Within optB88-vdW//r²SCAN+rVV10, MoO2Cl2 adsorbed on a full inhibitor layer of trimethoxy(phenyl)silane (bound by SiPh(OMe)3 + H* → SiC8H11O2* + CH4O; 2.1 per nm²) on non-crystalline SiO2 with 4.1 surface OH groups per square nanometer (1.45 nm² cell) (remark: not checked against measurements; one patch of a glass that a learned potential made; the slab has a lower form) is found to have a non-dissociative adsorption energy (negative if bound) of -0.66 eV.